{"compound": "one H₂O molecule on suspended monolayer h-BN containing an 16-atom pore of four rings fused as in pyrene, edged by 10 atoms each terminated with one H", "system": "physisorption site on the upper side (defect sides inequivalent after relaxation)", "method": "r²SCAN+rVV10", "maximum atomic displacement in the sheet [Å]": 0.14, "total spin moment M_s [μ_B]": 0.00}